With HSE06+D3, we obtain for ordered In₀.₅Al₀.₅Sb (I-42d) a calculated bandgap energy of 1.57 eV.